Simulation summary

gas-phase dissociative electron attachment e⁻ + AlMe2(acac) → AlMe2 + acac⁻, acac: acetylacetonato; r²SCAN-D4//ωB97X-D3(BJ) (remark: not checked against measurements); thermochemical threshold energy at 0 K 3.08 eV
the gas-phase ion-pair formation e⁻ + AlH2(nBu) → AlH(nBu)⁺ + H⁻ + e⁻; B2GP-PLYP-D3(BJ)//ωB97X-D3(BJ) (remark: not checked against measurements); thermochemical threshold energy at 0 K 8.95 eV
gas-phase dissociative ionization e⁻ + GaMeCl → GaCl + CH3⁺ + 2 e⁻; r²SCAN-D4//ωB97X-D3(BJ) (remark: not checked against measurements); thermochemical threshold energy at 0 K 11.02 eV
gas-phase dissociative electron attachment e⁻ + NiF(dmap) → Ni(dmap)⁻ + F, dmap: 1-dimethylamino-2-propoxo; r²SCAN-D4//ωB97X-D3(BJ) (remark: not checked against measurements; a ground state's spin is unsure); thermochemical threshold energy at 0 K 5.02 eV
the gas-phase ion-pair formation e⁻ + MgF2 → MgF⁺ + F⁻ + e⁻; ωB97M-V//ωB97X-D3(BJ) (remark: not checked against measurements); thermochemical threshold energy at 0 K 10.42 eV
gas-phase dissociative ionization e⁻ + SiPhF2 → SiF2⁺ + Ph + 2 e⁻; ωB97M-V//ωB97X-D3(BJ) (remark: not checked against measurements); thermochemical threshold energy at 0 K 12.81 eV
dissociative electron capture by gaseous GeH(NH2) to give Ge(NH2)⁻ and atomic hydrogen; CCSD(T)//ωB97X-D3(BJ) (remark: not checked against measurements); thermochemical threshold energy at 0 K 2.72 eV
the gas-phase dissociative electron attachment e⁻ + BMe2Cl → BMe2⁻ + Cl; ωB97M-V//ωB97X-D3(BJ) (remark: not checked against measurements); thermochemical threshold energy at 0 K 5.37 eV